Calculated properties

Within PBEsol+D3, Na2InGaH4 (space group Amm2) is found to have a computed band gap of 0.98 eV.

Hg4SSe2Te (space group P4/mmm, No. 123) (cell parameters taken from Pb4SSe2Te) was studied in PBEsol, where its computed band gap equals 0.00 eV.